When an O atom (bonded to 2 In and 2 Zn; 3.36 Å from the defect) at interstitial H (charge +1; as a hydroxyl; nearest metals Zn at 2.4 Å, Zn at 2.5 Å, Zn at 2.7 Å, Zn at 2.8 Å and Ga at 3.1 Å) in a-InGaZnO (In:Ga:Zn = 3:1:2) is calculated with LAK on r2SCAN geometries (remark: such values missed their lab check; a learned potential made the glass; the sign means little, as η is near 1), the ¹⁷O quadrupole coupling constant (C_Q) is -2.05 MHz.

When Cl on one Mo site paired with F displaced from the center of a second, vacant Mo site in molybdenum (Mo) (Im3̄m) (separated by 3.09 Å, their lattice sites by 4.46 Å, 3 host atoms adjacent to both, 5 Mo around F, 108-site supercell) is calculated with DFT (r2SCAN), the relaxation volume change ΔV_rel on pairing is 1.6 Å3, the largest displacement among the host lattice atoms is 0.16 angstrom, the Bader charge on Cl is -0.79 e, the nearest Cl–Mo separation is 2.47 angstrom, the Cl off-site displacement is 0.62 angstrom and the Bader charge on F is -0.80 e.

We ran r2SCAN-D4//ωB97X-D3(BJ) on the reactant complex of the gas-phase insertion TaH3Cp2 + SiCl2 → TaH2(SiHCl2)Cp2 (spin-zero state) (remark: not checked against measurements) and found that its relative enthalpy ΔH at 298 K (isolated reactants taken as zero) is -88.7 kJ/mol.

We ran rev-vdW-DF2 on the band of the antisymmetric N-H stretch of weakly hydrogen-bonded NH2 bonded to Si (one mode per cell) at the reacting site after the step N-H* + Hf(NMe2)4 → N-Hf(NMe2)3* + HNMe2 on amorphous Si3N4 with 4.3 NH2 and 4.3 NH per nm² (1.2 nm² cell) (remark: such values missed their lab check in r2SCAN+rVV10; one small patch, and a learned potential made the glass; the product may have lower forms) and found that its harmonic vibrational frequency is 3450 cm-1.